Calculations on V3SeI7 (space group P1) with r2SCAN+U+rVV10 yield a hole effective mass parallel to the layers of 1.7 m₀, a valence band DOS mass of 3.6 m₀, an effective density of states for holes at T = 300 K of 1.7e+20 cm^-3, a ΔE to next VB (same spin) of 0.02 eV and an absolute energy difference between the majority- and minority-spin VBMs of 0.17 eV.
Calculations on juangodoyite Na2CuC2O6 with DFT-HSE06 yield a computed direct band gap of 4.30 eV.
Calculations on ScSr2O3Cl (space group P4/nmm) with DFT-HSE06 yield a computed direct band gap of 5.79 eV and a computed band-gap energy (incl. SOC) of 5.48 eV.
With DFT-r2SCAN, we obtain for ordered Cd0.2Zn0.8Se0.8S0.2 (space group Imm2) an electron occupation of the 3p subshell per sulfur atom of 5.2 and a sulfur 3p band centre (filled states only, valence band top at zero) of -2.61 eV.
With DFT-r2SCAN, we obtain for Zn6La5Ca (space group Cmmm) a bulk modulus B of 47 GPa.
Calculations on C12H26Cl2N2O2 (space group P-1) with r2SCAN+rVV10 yield a dE_g/dP of 149 meV/GPa, a computed band gap volume deformation potential of -2.06 eV, a computed direct band gap deformation potential ∂E_g,dir/∂ln V of -2.02 eV and a bulk modulus under hydrostatic loading of 13.9 GPa.
With DFT-r2SCAN, we obtain for Be2Na2F7 (space group C2/m) an electric field gradient (EFG) V_zz at sodium nuclei of -1.44 ×10²¹ V/m², an electric field gradient asymmetry η at the sodium nucleus of 0.93, a magnitude of C_Q(Na) of 3.63 MHz, a maximum sodium nuclear quadrupole resonance (NQR) frequency of 2.06 MHz, an electric field gradient (EFG) V_zz at beryllium nuclei of -0.48 ×10²¹ V/m² and an electric field gradient asymmetry η at the beryllium nucleus of 0.94.
With r2SCAN+rVV10, we obtain for La3P2Te (space group P-3m1) an ε″ (interband, 3 eV) of 7.6 and an ε″ (interband, 5 eV) of 8.0.
With DFT-r2SCAN, we obtain for InAu4Ti (space group Pmmm) a small-sphere absorption in water over the 400–700 nm range of 13 μm²/μm³ and a small-sphere absorption in water over the 700–1350 nm range of 4.4 μm²/μm³.
With DFT-r2SCAN, we obtain for ordered Ti2Ga2.5Al0.5 (space group P4/m) a formation energy from the elements of -0.50 eV/atom.
With DFT-r2SCAN, we obtain for Pd5BaAs2 (space group Immm) a Drude plasma energy ħΩ_p of 3.15 eV, a Fermi-surface rms average of v_F of 3.23 ×10⁵ m/s, an interconnect figure of merit ρλ of 17.9 ×10⁻¹⁶ Ω m², a lowest plasma frequency ω_p of 2.59 eV, a ħω_p (max) of 3.58 eV and a product of resistivity and electron mean free path along the most favourable axis of 15.0 ×10⁻¹⁶ Ω m².
Calculations on Ca2LaTaN4 (space group Pmn21) with DFT-r2SCAN yield an electron occupation of the 2p subshell per nitrogen atom of 4.3 and a nitrogen 2p band centre (filled states only, valence band top at zero) of -1.56 eV.